crystal	symmetry	theory	net magnetic moment [μB/atom]
N4Np2TaU	P2/m	r2SCAN meta-GGA	0.8
Br4Cs2Cu	Pnma	r²SCAN+rVV10	0.0
Fe2NNiPt	P4/mmm	r2SCAN meta-GGA	1.3
Ba4YU3O12	C2/m	r²SCAN+U	0.2